Calculated properties

Q: What does DFT-PBEsol give for Mo3AlC2 MAX phase?
A: The density of electronic states g(E) within roughly 0.4 eV on either side of the Fermi level is 0.714 states/eV per atom.

Q: What does PBE+D3(BJ) give for AsP2 (No. 205)?
A: The density of electronic states g(E) within roughly 0.4 eV on either side of the Fermi level is 0.321 states/eV per atom and the energy per atom referenced to the P21/m structure is 3.90 meV/atom.

Task: estimate the DFT-PBE result for FeCoB (No. 38) (uniaxial strain ∥ [100]: -1.5%).
Answer: density of electronic states g(E) within roughly 0.4 eV on either side of the Fermi level 0.884 states/eV per atom, DOS spin polarization near EF -35.76 %, largest atomic spin magnetic moment 2.093 Bohr magnetons, E(ε) − E(0) 1.825 meV/atom and uniaxial stress σ (positive in tension) -4.453 GPa

Task: estimate the DFT (r2SCAN) result for Mg10Al3Tl (Cm).
Answer: density of electronic states g(E) within roughly 0.4 eV on either side of the Fermi level 0.343 states/eV per atom

Task: estimate the AM05 result for HfSnSe4 (No. 8).
Answer: density of electronic states g(E) within roughly 0.4 eV on either side of the Fermi level 0.338 states/eV per atom

Task: estimate the r²SCAN+D3(BJ) result for TaW2MoS8 (No. 25).
Answer: density of electronic states g(E) within roughly 0.4 eV on either side of the Fermi level 0.200 states/eV per atom

Q: What does DFT (r2SCAN) give for Fe3Pt4Ni5 (No. 47) (uniaxial strain ∥ [001]: -1.2%)?
A: The density of electronic states g(E) within roughly 0.4 eV on either side of the Fermi level is 0.625 states/eV per atom, the DOS spin polarization near EF is -52.46 % and the largest atomic spin magnetic moment is 3.355 Bohr magnetons.

Q: What does DFT (LDA) give for Co4GeSi3 (No. 4) (uniaxial strain ∥ [001]: +1%) (remark: doubtful)?
A: The density of electronic states g(E) within roughly 0.4 eV on either side of the Fermi level is 0.373 states/eV per atom.